- orthorhombic BeNaP (Pnma, #62): a fit to the RPA's screening (on r2SCAN's bands) inverse screening length 1.23 Å⁻¹
- hexagonal GaMnY (P6_3/mmc, #194): r2SCAN meta-GGA volumetric mass density 5.65 g/cm³, E_hull (compound itself excluded from the hull) 47 meV/atom, cohesive energy Ec 3.86 eV atom⁻¹, total DOS at the Fermi energy 0.31 per eV per atom